{"formula": "L12 YIn3", "xc": "RPBE", "remark": "not checked against measurements", "product ρλ of resistivity and mean free path (constant mean free path) [×10⁻¹⁶ Ω m²]": 11.7}
{"formula": "LaCu2", "sg": "P6/mmm", "xc": "TASK", "remark": "not checked against measurements", "product ρλ of resistivity and mean free path (constant mean free path, along a) [×10⁻¹⁶ Ω m²]": 10.1, "product ρλ of resistivity and mean free path (constant mean free path, along c) [×10⁻¹⁶ Ω m²]": 15.3, "product ρλ of resistivity and mean free path (constant mean free path, averaged over directions) [×10⁻¹⁶ Ω m²]": 11.3}
{"formula": "Zr3Cu4Si4", "sg": "Immm", "case": "relaxed using the r2SCAN functional, a the shortest axis and c the longest", "xc": "DFT (r2SCAN)", "product ρλ of resistivity and mean free path (constant mean free path, along a) [×10⁻¹⁶ Ω m²]": 22.9, "product ρλ of resistivity and mean free path (constant mean free path, along b) [×10⁻¹⁶ Ω m²]": 14.0, "product ρλ of resistivity and mean free path (constant mean free path, along c) [×10⁻¹⁶ Ω m²]": 19.9, "product ρλ of resistivity and mean free path (constant mean free path, from the conductivity's mean over directions) [×10⁻¹⁶ Ω m²]": 18.2}
{"formula": "TiReSi", "sg": "P-62m", "case": "r2SCAN structure", "xc": "LAK", "product ρλ of resistivity and mean free path (constant mean free path, along a) [×10⁻¹⁶ Ω m²]": 60.8, "product ρλ of resistivity and mean free path (constant mean free path, along c) [×10⁻¹⁶ Ω m²]": 19.8, "product ρλ of resistivity and mean free path (constant mean free path, from the conductivity's mean over directions) [×10⁻¹⁶ Ω m²]": 35.9}
{"formula": "TiRuP", "sg": "P-62m", "case": "r2SCAN structure", "xc": "hybrid DFT (HSE06)", "product ρλ of resistivity and mean free path (constant mean free path, along a) [×10⁻¹⁶ Ω m²]": 27.2, "product ρλ of resistivity and mean free path (constant mean free path, along c) [×10⁻¹⁶ Ω m²]": 13.5, "product ρλ of resistivity and mean free path (constant mean free path, from the conductivity's mean over directions) [×10⁻¹⁶ Ω m²]": 20.4}
{"formula": "YPtP", "sg": "P-6m2", "case": "r2SCAN-relaxed structure", "xc": "r²SCAN with spin–orbit coupling", "product ρλ of resistivity and mean free path (constant mean free path, along a) [×10⁻¹⁶ Ω m²]": 17.9, "product ρλ of resistivity and mean free path (constant mean free path, along c) [×10⁻¹⁶ Ω m²]": 16.6, "product ρλ of resistivity and mean free path (constant mean free path, from the conductivity's mean over directions) [×10⁻¹⁶ Ω m²]": 17.4}
{"formula": "CaNi2P2", "sg": "I4/mmm", "xc": "RPBE", "remark": "not checked against measurements", "product ρλ of resistivity and mean free path (constant mean free path, along a) [×10⁻¹⁶ Ω m²]": 14.2, "product ρλ of resistivity and mean free path (constant mean free path, along c) [×10⁻¹⁶ Ω m²]": 10.3, "product ρλ of resistivity and mean free path (constant mean free path, averaged over directions) [×10⁻¹⁶ Ω m²]": 12.6}
{"formula": "YNiAl", "sg": "P-62m", "case": "r2SCAN-relaxed structure", "xc": "LAK", "product ρλ of resistivity and mean free path (constant mean free path, along a) [×10⁻¹⁶ Ω m²]": 17.8, "product ρλ of resistivity and mean free path (constant mean free path, along c) [×10⁻¹⁶ Ω m²]": 7.64, "product ρλ of resistivity and mean free path (constant mean free path, from the conductivity's mean over directions) [×10⁻¹⁶ Ω m²]": 12.3}